{"compound": "Al2SbAs", "space_group": "P-4m2", "method": "HSEsol", "formation energy [eV per atom]": -0.40}
{"compound": "CuInSSe", "space_group": "No. 24", "method": "r2SCANh", "formation energy [eV per atom]": -0.65}